{"compound": "C12H12CdCl2N2O2", "space_group": "P-1", "method": "r2SCAN+rVV10", "single-crystal elastic constant C24 [GPa]": 12.6, "single-crystal elastic constant C25 [GPa]": -6.8, "single-crystal elastic constant C26 [GPa]": -3.3, "single-crystal elastic constant C34 [GPa]": 5.7, "single-crystal elastic constant C35 [GPa]": -9.7, "single-crystal elastic constant C36 [GPa]": 0.2}
{"compound": "InZr4N3", "space_group": "P63/mmc", "method": "r2SCAN", "per-atom electron population of the occupied In(5s) states": 1.1, "occupied In 5s band center relative to the Fermi level [eV]": -5.68, "per-atom electron population of the occupied In(5p) states": 2.2, "occupied In 5p band center relative to the Fermi level [eV]": -2.79, "per-atom electron population of the occupied Zr(4d) states": 2.6, "occupied Zr 4d band center relative to the Fermi level [eV]": -3.45}